r²SCAN predicts that KAg2PTe4 [I-42m] has a theoretical minimum direct band gap of 0.253 eV.

SevenNet-l3i5+D3(BJ) (machine-learned potential) predicts that Ba2LuPO6 [Fm-3m] (remark: without LO-TO splitting) has a highest phonon wavenumber at q = 0 (without LO–TO splitting) of 717 cm⁻¹.